DFT (PBEsol) gives zincblende HfC a volume of 16 Å³/atom.